DFT results

Crystal & Space group & Method & Remark & Formation energy [eV/atom] & measured \\
\hline
MoB2 & P63/mmc & PET-OMat-S (machine-learned potential) & - & -0.44 & MoB2 (hexagonal, P6/mmm): formation enthalpy = -0.332 eV/atom (298 K) \\
Nb3Pd & Pm-3n & LDA & - & -0.18 & - \\
MgV2Se4 & C2/m & HSE06 & doubtful: a missing or small moment may come from starting with too little spin, or none & -0.98 & - \\
H4MgCdO4 & P1 & r2SCAN & - & -1.50 & - \\
BaTiIrIn & No. 216 & PBEsol & - & 0.20 & - \\
Zr₃S₄Se₂ & No. 156 & MS-PBEl & doubtful: it includes the strain energy of another functional's geometry & -1.50 & - \\
SiGeN₂O & No. 1 & PBEsol & - & -1.13 & - \\
Hf3RuCN3 & Pm-3m & r2SCAN & - & -1.20 & - \\
K₂NaLiSSe & No. 25 & r2SCAN+D3(BJ) & - & -1.39 & - \\
LaAu₂Ge₂ & No. 139 & MS0 & - & -0.75 & - \\
Ca3SiO & Imma & SCAN & doubtful: it includes the strain energy of another functional's geometry & -1.65 & - \\
KCu₂SbSe₄ & No. 121 & PBEsol & - & -0.28 & - \\
RhCuAl & No. 164 & rVV10 & doubtful: it includes the strain energy of another functional's geometry & -0.53 & - \\
SrLi₂SiTe₄ & No. 23 & r2SCAN & - & -1.01 & - \\
Y₃Sc₂AlN₆ & No. 156 & r2SCAN & - & -1.82 & - \\
ZrTiPbS₂ & No. 63 & PBEsol & - & -0.77 & - \\